{"formula": "(100)-oriented orthorhombic GePtS surface", "sg": "Pca2₁", "case": "11.7 Å film", "xc": "HSE", "calculated band gap [eV]": 0.49}
{"formula": "(11-20)-oriented rhombohedral AlAs₄Ga₄Sb surface", "sg": "R3m", "case": "6.1 Å film", "xc": "HSE", "calculated band gap [eV]": 0.78}